Simulation summary

orthorhombic PbCd4Te5 (Imm2), (100) surface plane, 9.2 Å thin film
functional: HSE12
remark: doubtful: it includes the strain energy of another functional's geometry
surface energy: 0.20 J/m²

ZrCu2Ga (P63/mmc), (10-10) surface, 3.6 Å film
functional: r2SCAN meta-GGA
work function: 3.72 eV

MgHf2S4 (C2/m), (001) surface, 5.5 Å film
functional: PET-OMat-S (machine-learned potential)
surface energy: 1.54 J/m²

triclinic Si3GeS4Se4 (P1)
functional: HSE06+D3
volume: 26.6 Å³ per atom

trigonal CsNaCd2Sb2 (P-3m1)
functional: DFT (PBEsol)
remark: without LO-TO splitting
top optical phonon: 176 cm⁻¹

tetragonal CoNi2Cu (P4/mmm)
functional: HSE06 hybrid DFT
computed band gap: 0.00 eV

trigonal Y3Zr2N4 (P-3m1)
functional: DFT (PBEsol)
density of states within about 0.4 eV of the Fermi level: 0.390 states/eV per atom

tetragonal KScTe4 (P4/nbm)
functional: r2SCAN meta-GGA
volume: 32.5 Å³ per atom